When Pt2NI (P-4m2) is calculated with DFT (PBEsol), the formation energy per atom is 0.58 eV/atom.